First-principles data

compound	symmetry	system	method	remark	density of states within about 0.2 eV of the Fermi level [states/eV per atom]
Zr<sub>3</sub>Zn<sub>2</sub>O	P4<sub>1</sub>32	(0 0 1) slab, 7.2 Å thick film	LDA	-	0.825
Mo	Pm-3n	(001) surface, 5.6 Å film	PBEsol	-	1.394
Cu<sub>4</sub>Zn<sub>5</sub>	I4/mmm	(1 1 0) slab, 11.2 Å thick film	SCAN+rVV10	doubtful	0.239
HfTiV<sub>2</sub>N<sub>4</sub>	R3m	(11-20) slab, 7.5 Å thick film	MGGAC	-	0.477